Q: What does PBEsol ΔSCF on r²SCAN+rVV10 geometries give for a C atom (bonded to 3 F and C; one of 2 alike) of intact adsorbed hexafluoroacetylacetone (enol) on amorphous HfO2 surface at a coverage of 6.7 F atoms per nm² (coverage = 0.84/nm2) (remark: not checked against measurements; one small patch, and a learned potential made the glass; the surface is metastable, as it has a lower form; a bond of the surface opens)?
A: The core-level shift of C 1s with respect to the C bonded to 3 F and C in gaseous hexafluoroacetylacetone, averaged over 2 such atoms is -1.37 eV.

Q: What does HSE06 give for Ca on Al's site next to Ge on Al's site in wurtzite AlN in P63mc (charge +1, spin 1/2, about C1 symmetry, nucleus: N with 3 Al at 1.90 to 1.94 Å and 1 Ca at 2.21 Å, with the most spin)?
A: The a_iso(¹⁴N) is 24.0 MHz, the ¹⁴N anisotropic hyperfine constant b (A∥ = a + 2b) is 36.1 MHz, the ¹⁴N nuclear quadrupole coupling constant is 5.16 MHz, the quadrupolar asymmetry parameter ηQ is 0.02, the Voronoi spin population of the atom is 0.760 electrons and the integrated s spin density inside the atomic PAW sphere is 0.018 electrons.

Q: What does DD-RSH-CAM give for Cl on P's site in InAl3P4 in P-43m (an ordered alloy) (remark: a further charge may be stable)?
A: The most positive stable charge is 2 e and the lowest charge state that is stable is 0.00 e.

Task: estimate the RPBE on r²SCAN geometries result for the point defect Sn_i in orthorhombic iridium monosilicide in Pnma (remark: not checked against measurements; it pushes an atom of Si off its site).
Answer: solution energy of Sn relative to bulk Sn 2.74 eV

Q: What does RPBE//r²SCAN+rVV10 give for the reaction Al* + 3 HCl(g) + 2 THF(g) → Al vacancy holding 3 H + AlCl3(THF)2(g) at a top Al atom (originally bonded to 3 O) on clean (0001) facet of α-Al2O3 (A = 1.37 nm² per surface cell) (remark: not checked against measurements)?
A: The energy of the overall reaction per atom removed is -2.33 eV.

Q: What does RPBE//rev-vdW-DF2 give for AlH2Cl adsorbed on Al-terminated Ni2Al3(10-11) (remark: the same calculation in rev-vdW-DF2 missed its lab check on binding energies)?
A: The adsorption free energy in the harmonic approximation at 200 °C and 10 Pa is -0.53 eV, the adsorption free energy in the harmonic approximation at 300 °C and 10 Pa is -0.27 eV and the adsorption free energy in the harmonic approximation at 400 °C and 10 Pa is -0.02 eV.

Q: What does LAK on r²SCAN geometries give for an In atom (bonded to 6 O at 2.09 to 2.37 Å) in amorphous In-Zn oxide (In:Zn = 2:1) (defect-free, quenched sample 3) (remark: such values missed their lab check, which had only other elements; a learned potential made the glass)?
A: The C_Q(¹¹⁵In) is -224 MHz.

Task: estimate the r²SCAN+rVV10 result for the removal of one surface atom as TaF2(g) on F-covered cubic TaN(100) at a coverage of 20.8 F atoms/nm², starting from the clean surface (A = 0.77 nm² per surface cell) (remark: not checked against measurements; a rebuilt layer, which a real surface needn't reach; an upper bound; r2SCAN+rVV10's magnetism here may be an artefact; the slab may be too thin; the starting surface has a lower form).
Answer: E_removal (easiest site found, any ligands from the surface) 5.83 eV

Task: estimate the r2SCAN result for an O atom (bonded to 2 In and 2 Zn; 2.59 Å from the defect) at an O vacancy (charge +2; the missing O was bonded to 4 In; nearest metals In at 2.3 Å, In at 2.7 Å, In at 2.7 Å, In at 2.8 Å and In at 3.4 Å) in amorphous In-Zn mixed oxide with a molar In-to-Zn ratio of 5:1 (remark: such values missed their lab check; a learned potential made the glass).
Answer: ¹⁷O C_Q -1.58 MHz and ηQ 0.64

Q: What does rev-vdW-DF2 give for H atom adsorbed on Rh(211) at a Si precoverage of 3.7 nm⁻² (lateral cell area: 1.07 nm²) (remark: this method missed its lab check on clean surfaces)?
A: The reaction energy of formation from gaseous H2 is -0.59 eV and the change in adsorbate binding energy from the clean surface (positive = weakened, negative = strengthened) is -0.03 eV.

Task: estimate the r²SCAN+rVV10 result for a 2-atom Mn cluster on the bare NiAl(110) surface (lowest-lying isomer found, unreacted with the support) (remark: this method missed its lab check).
Answer: energy gain per atom on clustering of isolated adatoms (positive if clustering is favourable) 0.02 eV, E_detach (one atom to an isolated adatom) 0.03 eV and E_bind per atom, free-atom reference (positive = stable) 2.93 eV

Q: What does rev-vdW-DF2 give for Ru(chd)(CO)3 adsorbed on Ru/Si-terminated CsCl-type RuSi(110) (chd: 1,3-cyclohexadiene)?
A: The shortest adsorbate-surface Ru-Ru bond length is 2.93 angstrom, the closest C(ads)–Ru(surf) contact is 2.00 angstrom, the r_max(Ru–C), adsorbate-internal bonds is 2.49 angstrom and the r_max(C–O), adsorbate-internal bonds is 1.19 angstrom.

Q: What does HSE06 give for the Ge_Si–Hf_Si complex in β-trisilicon tetranitride (net spin moment: 1 μB for charge -1, 0 μB for charge -2, metastable defect configuration for charge -2) (remark: one charge is never the lowest (negative U); such energies were too low in their lab check)?
A: The vertical photoionization energy for electron emission from charge state -2 is 2.31 eV and the vertical photoluminescence energy for hole capture at charge -2 is 3.46 eV.

Task: estimate the LC-ωPBE-D3(BJ)/SMD//B3LYP-D4 result for the Si–O bond-breaking reaction of the SiO2 model cluster Si(OSiH3)2(OH)-OH with HO2⁻ (O–O bond retained) in water (with 3 extra explicit water molecules and 1 M etchant, via an associative route other than the lowest route identified) (remark: this method missed its lab check).
Answer: activation free energy at 25 °C (largest rise from the reactants or any earlier minimum) 76.3 kJ mol⁻¹

Task: estimate the r²SCAN+rVV10 result for the reaction O-BF2* + H2O → O-BF(OH)* + HF (co-reactant's ligand exchange; following O-H* + BF3 → O-BF2* + HF; the grafted B is bonded to one O of the surface) on OH-terminated α-cristobalite SiO2(101) with 4.9 OH nm⁻² as single silanols (lateral cell size 1.63 nm²) (remark: not checked against measurements).
Answer: reactant adsorption energy (negative if bound) -0.95 eV, ΔE_rxn (separated reactants → separated products) 0.07 eV, reaction energy from separated reactants to separated products at the most favorable site found -0.04 eV, reaction energy ΔE from non-interacting reactants to adsorbed products, desorption not included -0.47 eV and gaseous product desorption energy 0.54 eV

Task: estimate the r²SCAN+rVV10 on rescaled rev-vdW-DF2 geometries result for Ru(10-11) with one Ru atom 2.3 Å below the surface replaced by Zr (remark: the same calculation in rev-vdW-DF2 missed its lab check on pure metals).
Answer: E_f(Zr_Ru) with respect to solid Zr and Ru -0.69 eV and segregation energy ΔE_seg referenced to a like site 4.4 Å beneath the surface (negative values favour this site) -0.25 eV

Task: estimate the r2SCAN result for a hydroxyl's O at interstitial H (charge +1) in amorphous In-Zn oxide (In:Zn = 1:3) (remark: such values missed their lab check; a learned potential made the glass; some sites include a lasting rearrangement of the glass).
Answer: ¹⁷O NMR quadrupolar coupling magnitude abs(C_Q), averaged over the 8 sites with 1 O–In and 2 O–Zn bonds each 5.03 MHz and ⟨abs(C_Q)⟩ of ¹⁷O over 12 sites bonded to 3 Zn 4.61 MHz

Q: What does PBEsol give for Cl at the Cu(111)/α-Al2O3(0001) coincidence interface with O-terminated α-Al2O3 (areal solute density 1/0.72 nm⁻², commensurate 13:4 surface cells, θ = 13.9°, ε(Al2O3) = -4.2%, -4.2%) (remark: the same calculation in r2SCAN missed its lab check; an idealized interface, with no sites tried inside the Al2O3; the conductor would break within itself first; the fracture surfaces are metastable; the bare oxygen-rich face may have a lower form)?
A: The Rice-Wang embrittlement energy per solute atom, signed negative for embrittlers and positive for cohesion enhancers, solute ending up on the Cu fracture surface is -3.25 eV.

Q: What does PW6B95-D3(BJ)//ωB97X-D3(BJ) give for the reaction of Ta(CH3)3Cl2 with N2H4 to form Ta(NH2NH)(CH3)2Cl2 and CH4 in the gas phase (remark: the same calculation in ωB97M-V missed its lab check on activation energies)?
A: The activation enthalpy at 298 K relative to the separated reactants on the singlet surface is 13.9 kJ mol⁻¹.

Task: estimate the r2SCAN result for the V_O–H_i complex in bixbyite scandium(III) oxide (charge -1, C1 symmetry, atom: the defect's H, with 3 Sc and 2 O as neighbours).
Answer: single-atom spring constant k_max along the stiffest direction with all other atoms clamped 8.43 eV/Å², on-site IFC (intermediate axis, other atoms fixed) 3.70 eV/Å², on-site IFC (softest axis, other atoms fixed) 1.74 eV/Å² and decrease in harmonic zero-point energy on replacing hydrogen with deuterium 57 meV

Q: What does r²SCAN with half a core hole give for an O atom (of a hydroxyl; neighbours In at 2.18 Å (which has 5 O), In at 2.20 Å (6 O), Zn at 2.38 Å (5 O); H at 0.998 Å; 1.0 Å from the defect) at interstitial H (charge +1; as a hydroxyl; nearest metals Zn at 2.4 Å, Ga at 2.4 Å, In at 2.4 Å, In at 2.5 Å and Zn at 2.6 Å) in In-Ga-Zn oxide (amorphous, 5:1:3 metal atomic ratio) (spectral broadening 1 eV, measured ZnO peak used as the energy calibration standard) (remark: not checked against measurements; a learned potential made the glass)?
A: The O K-edge absorption cross section at the 1st of 3 peaks is 0.92 Mb, the σ_peak (O K-edge, 2nd of 3 peaks) is 1.26 Mb and the O K-edge XANES peak cross-section (peak 3 of 3) is 1.26 Mb.

Task: estimate the LAK on r²SCAN geometries result for an In atom (neighbours O at 2.07, 2.20, 2.25 and 2.36 Å; H at 1.76 Å; nearest metal In at 3.29 Å; 1.76 Å from the defect) at an O vacancy holding two H (charge 0; as two H on metals; the missing O was bonded to 3 In and 1 Zn; nearest metals In at 2.0 Å, Zn at 2.3 Å, In at 2.5 Å, In at 2.5 Å and Zn at 2.6 Å) in In-Ga-Zn oxide (amorphous, 2:1:3 metal atomic ratio) (remark: such values missed their lab check, which had only other elements; a learned potential made the glass).
Answer: C_Q(¹¹⁵In) -458 MHz and ηQ 0.07

Task: estimate the harmonic transition-state theory on RPBE//rev-vdW-DF2 result for the reaction Ir(cyclo[CCH2CH2CHCHCH2CH2CH])(MeCp)* → Ir(MeCp)* + cyclo[CCH2CH2CHCHCH2CH2CH]* on Ir(111) precovered with 3.7 N per nm² (lateral cell area: 1.61 nm²) (remark: DFT didn't follow the whole path).
Answer: log₁₀(k_−1/s⁻¹), reverse step, per site with θ = 1 for each reacting adsorbate, T = 300 °C -10.1

Q: What does PBE0-D3(BJ)/SMD//B3LYP-D4 give for the breaking of the Si-Ge bond in a cluster model of SiGe, SiH(OH)2-GeH3, on reaction with NH2O⁻ in the aqueous phase (explicit solvation by 3 further H2O, 1 mol dm⁻³ etchant, by an associative mechanism) (remark: this method missed its lab check)?
A: The relative free energy of the product complex (PC) at 25 °C, with the sum of the isolated reactants set to zero is -92.3 kJ mol⁻¹.